First-principles data

- tetragonal PrNi2Sb2 (P4/nmm): r2SCAN Re(ε) at 633 nm 0.14, imaginary part of the dielectric function at 633 nm 19